Computed values

PBE0-D3(BJ)/SMD//B3LYP-D4 predicts that the aqueous-phase attack of the H2PO4⁻ ion that cleaves the Si–N bond of Si(NH2)(OH)2-NHSiH3 (a cluster representing silicon nitride) (3 further explicit waters, etchant at 1 mol/L, associative path) (remark: this method missed its lab check) has a Gibbs energy of the product complex relative to the separated reactants (25 °C) of -30.6 kJ/mol. ωB97M-V/C-PCM//B3LYP-D4 predicts that Si–O bond cleavage in Si(OH)2F-OSi(OH)3 (a cluster model of SiO2) by H3PO4 in aqueous solution (4 further explicit waters, etchant at 1 mol/L, associative path) (remark: this method missed its lab check) has a Gibbs energy of the product complex relative to the separated reactants (25 °C) of 43.6 kJ/mol.